Calculated properties

When C<sub>11</sub>H<sub>16</sub>N<sub>3</sub>O<sub>8</sub>P [P-1] is calculated with r²SCAN+rVV10, the computed minimum direct energy gap is 2.21 eV.
We ran HSE06 on GST124 [Pbam] and found that its computed minimum direct energy gap is 0.54 eV, its computed energy gap including spin-orbit interaction is 0.38 eV and its computed smallest same-k valence-to-conduction gap with SOC is 0.56 eV.